Computed values

At the r2SCAN+rVV10 and r2SCAN level, α-PtO2 (P6_3mc, #186) shows an effective e33 along the optimum direction of 0.09 C/m2, a largest longitudinal piezoelectric charge coefficient of 1.9 pC/N, a largest piezoelectric shear constant d of 5.1 pC/N, a hydrostatic d coefficient magnitude of 0.6 pC/N, a maximum longitudinal piezoelectric voltage coefficient of 25.7 mV m/N and a maximum piezoelectric coupling k² for the thickness mode of 0.1 %.

According to r2SCAN+U and HSE06, triclinic Al9CrO12(BO3)2 (P1, #1) has an effective e33 along the optimum direction of 0.14 C/m2, a largest longitudinal piezoelectric charge coefficient of 0.9 pC/N, a largest piezoelectric shear constant d of 1.9 pC/N, a hydrostatic d coefficient magnitude of 0.0 pC/N, a maximum longitudinal piezoelectric voltage coefficient of 15.2 mV m/N and a maximum piezoelectric coupling k² for the thickness mode of 0.1 %.

At the DFT-r2SCAN level, orthorhombic HgBeS2 (Pmn2_1, #31) shows an effective e33 along the optimum direction of 0.34 C/m2, a largest longitudinal piezoelectric charge coefficient of 4.6 pC/N, a largest piezoelectric shear constant d of 11.4 pC/N, a hydrostatic d coefficient magnitude of 2.2 pC/N, a maximum longitudinal piezoelectric voltage coefficient of 39.9 mV m/N and a maximum piezoelectric coupling k² for the thickness mode of 0.7 %.

At the r2SCAN+rVV10 and r2SCAN level, cubic K3SbTe3 (P2_13, #198) shows an effective e33 along the optimum direction of 0.01 C/m2, a largest longitudinal piezoelectric charge coefficient of 1.1 pC/N, a hydrostatic d coefficient magnitude of 0.0 pC/N, a maximum longitudinal piezoelectric voltage coefficient of 15.0 mV m/N, a maximum piezoelectric coupling k² for the thickness mode of 0.0 % and a maximum TSM electromechanical coupling k² of 0.0 %.

According to DFT-r2SCAN, tetragonal CaAgScF6 (P4_2nm, #102) has an effective e33 along the optimum direction of 0.08 C/m2, a largest longitudinal piezoelectric charge coefficient of 1.6 pC/N, a largest piezoelectric shear constant d of 2.1 pC/N, a hydrostatic d coefficient magnitude of 0.3 pC/N, a maximum longitudinal piezoelectric voltage coefficient of 28.0 mV m/N and a maximum piezoelectric coupling k² for the thickness mode of 0.1 %.

According to DFT-r2SCAN, orthorhombic CaZn2Ti2O7 (Imm2, #44) has an effective e33 along the optimum direction of 1.42 C/m2, a largest longitudinal piezoelectric charge coefficient of 14.6 pC/N, a largest piezoelectric shear constant d of 19.0 pC/N, a hydrostatic d coefficient magnitude of 6.3 pC/N, a maximum longitudinal piezoelectric voltage coefficient of 123 mV m/N and a maximum piezoelectric coupling k² for the thickness mode of 12.4 %.

According to DFT-r2SCAN, Zn4TeSe2S (I-42m) has an effective e33 along the optimum direction of 0.01 C/m2, a largest longitudinal piezoelectric charge coefficient of 0.2 pC/N, a largest piezoelectric shear constant d of 0.4 pC/N, a hydrostatic d coefficient magnitude of 0.0 pC/N, a maximum longitudinal piezoelectric voltage coefficient of 1.8 mV m/N and a maximum piezoelectric coupling k² for the thickness mode of 0.0 %.

According to DFT-r2SCAN, CaZnOS (P63mc) has an effective e33 along the optimum direction of 0.61 C/m2, a largest longitudinal piezoelectric charge coefficient of 9.0 pC/N, a largest piezoelectric shear constant d of 14.9 pC/N, a hydrostatic d coefficient magnitude of 2.5 pC/N, a maximum longitudinal piezoelectric voltage coefficient of 87.8 mV m/N and a maximum piezoelectric coupling k² for the thickness mode of 3.1 %.

According to DFT-r2SCAN, triclinic BaNb2F12 (P1, #1) has an effective e33 along the optimum direction of 0.50 C/m2, a largest piezoelectric shear constant d of 46.1 pC/N, a maximum longitudinal piezoelectric voltage coefficient of 380 mV m/N, a maximum piezoelectric coupling k² for the thickness mode of 5.9 %, a maximum TSM electromechanical coupling k² of 9.4 % and a maximum effective transverse piezoelectric coefficient e31,f of 0.39 C/m2.

At the DFT-r2SCAN level, Zn5Se4S (R3m) shows an effective e33 along the optimum direction of 0.04 C/m2, a largest longitudinal piezoelectric charge coefficient of 0.4 pC/N, a largest piezoelectric shear constant d of 0.6 pC/N, a hydrostatic d coefficient magnitude of 0.1 pC/N, a maximum longitudinal piezoelectric voltage coefficient of 5.1 mV m/N and a maximum piezoelectric coupling k² for the thickness mode of 0.0 %.

At the r2SCAN+rVV10 and r2SCAN level, monoclinic C5H12CdCl3N (Cc, #9) shows an effective e33 along the optimum direction of 0.14 C/m2, a largest longitudinal piezoelectric charge coefficient of 6.6 pC/N, a largest piezoelectric shear constant d of 8.0 pC/N, a hydrostatic d coefficient magnitude of 3.2 pC/N, a maximum longitudinal piezoelectric voltage coefficient of 148 mV m/N and a maximum effective transverse piezoelectric coefficient e31,f of 0.11 C/m2.

According to DFT-r2SCAN, orthorhombic K4BaSi3O9 (Ama2, #40) has an effective e33 along the optimum direction of 0.27 C/m2, a largest longitudinal piezoelectric charge coefficient of 3.8 pC/N, a largest piezoelectric shear constant d of 6.7 pC/N, a hydrostatic d coefficient magnitude of 0.7 pC/N, a maximum longitudinal piezoelectric voltage coefficient of 56.1 mV m/N and a maximum piezoelectric coupling k² for the thickness mode of 1.1 %.

According to DFT-r2SCAN, NbSb3(PO4)6 (R3) has an effective e33 along the optimum direction of 0.37 C/m2, a largest longitudinal piezoelectric charge coefficient of 9.8 pC/N, a largest piezoelectric shear constant d of 19.5 pC/N, a hydrostatic d coefficient magnitude of 1.2 pC/N, a maximum longitudinal piezoelectric voltage coefficient of 96.5 mV m/N and a maximum effective transverse piezoelectric coefficient e31,f of 0.61 C/m2.

According to DFT-r2SCAN, ZnBeSe2 (I-42d) has an effective e33 along the optimum direction of 0.11 C/m2, a largest longitudinal piezoelectric charge coefficient of 1.0 pC/N, a largest piezoelectric shear constant d of 2.1 pC/N, a hydrostatic d coefficient magnitude of 0.0 pC/N, a maximum longitudinal piezoelectric voltage coefficient of 12.7 mV m/N and a maximum piezoelectric coupling k² for the thickness mode of 0.1 %.

At the DFT-r2SCAN level, monoclinic CaAl2SiO6 (Cc, #9) shows an effective e33 along the optimum direction of 0.39 C/m2, a largest longitudinal piezoelectric charge coefficient of 1.7 pC/N, a largest piezoelectric shear constant d of 3.6 pC/N, a hydrostatic d coefficient magnitude of 2.4 pC/N, a maximum longitudinal piezoelectric voltage coefficient of 20.7 mV m/N and a maximum piezoelectric coupling k² for the thickness mode of 0.8 %.

According to r2SCAN+rVV10 and r2SCAN, CsGeI3 (R3m) has an effective e33 along the optimum direction of 0.74 C/m2, a largest longitudinal piezoelectric charge coefficient of 32.5 pC/N, a largest piezoelectric shear constant d of 54.8 pC/N, a hydrostatic d coefficient magnitude of 33.3 pC/N, a maximum longitudinal piezoelectric voltage coefficient of 210 mV m/N and a maximum piezoelectric coupling k² for the thickness mode of 13.9 %.

At the DFT-r2SCAN level, rhombohedral BiMgO3 (R3, #146) shows an effective e33 along the optimum direction of 0.73 C/m2, a largest longitudinal piezoelectric charge coefficient of 3.6 pC/N, a largest piezoelectric shear constant d of 5.4 pC/N, a hydrostatic d coefficient magnitude of 5.5 pC/N, a maximum longitudinal piezoelectric voltage coefficient of 19.1 mV m/N and a maximum piezoelectric coupling k² for the thickness mode of 1.5 %.

At the r2SCAN+rVV10 and r2SCAN level, γ-Hf(H2PO4)(PO4)·2H2O shows an effective e33 along the optimum direction of 0.16 C/m2.

At the r2SCAN+rVV10 and r2SCAN level, monoclinic Rb3SmP2S8 (P2_1, #4) shows an effective e33 along the optimum direction of 0.17 C/m2, a largest longitudinal piezoelectric charge coefficient of 3.1 pC/N, a hydrostatic d coefficient magnitude of 1.5 pC/N, a maximum longitudinal piezoelectric voltage coefficient of 42.5 mV m/N, a maximum piezoelectric coupling k² for the thickness mode of 0.7 % and a maximum TSM electromechanical coupling k² of 0.4 %.

At the r2SCAN+U and HSE06 level, Ca4Al3CrSiBO14 (P1) shows an effective e33 along the optimum direction of 0.71 C/m2, a largest longitudinal piezoelectric charge coefficient of 8.2 pC/N, a largest piezoelectric shear constant d of 16.0 pC/N, a hydrostatic d coefficient magnitude of 2.7 pC/N, a maximum longitudinal piezoelectric voltage coefficient of 84.4 mV m/N and a maximum piezoelectric coupling k² for the thickness mode of 3.3 %.

At the DFT-r2SCAN level, CuGaSeS (I212121) shows an effective e33 along the optimum direction of 0.02 C/m2, a largest longitudinal piezoelectric charge coefficient of 0.2 pC/N, a largest piezoelectric shear constant d of 0.6 pC/N, a hydrostatic d coefficient magnitude of 0.0 pC/N, a maximum longitudinal piezoelectric voltage coefficient of 2.3 mV m/N and a maximum piezoelectric coupling k² for the thickness mode of 0.0 %.

At the DFT-r2SCAN level, tetragonal VBO4 (I-4, #82) shows an effective e33 along the optimum direction of 0.28 C/m2, a hydrostatic d coefficient magnitude of 0.0 pC/N, a maximum longitudinal piezoelectric voltage coefficient of 133 mV m/N, a maximum piezoelectric coupling k² for the thickness mode of 2.1 %, a maximum effective transverse piezoelectric coefficient e31,f of 0.43 C/m2 and a max. energy harvesting FoM of 2.8 GPa.

At the DFT-r2SCAN level, monoclinic Cu2SiS3 (Cc) shows an effective e33 along the optimum direction of 0.20 C/m2, a largest longitudinal piezoelectric charge coefficient of 1.3 pC/N, a largest piezoelectric shear constant d of 1.8 pC/N, a hydrostatic d coefficient magnitude of 1.7 pC/N, a maximum longitudinal piezoelectric voltage coefficient of 15.5 mV m/N and a maximum piezoelectric coupling k² for the thickness mode of 0.2 %.

At the r2SCAN+rVV10 and r2SCAN level, monoclinic Ag2HgSiSe3S (Cm, #8) shows an effective e33 along the optimum direction of 0.82 C/m2, a largest longitudinal piezoelectric charge coefficient of 52.2 pC/N, a largest piezoelectric shear constant d of 74.2 pC/N, a maximum longitudinal piezoelectric voltage coefficient of 289 mV m/N, a maximum piezoelectric coupling k² for the thickness mode of 8.6 % and a maximum TSM electromechanical coupling k² of 22.3 %.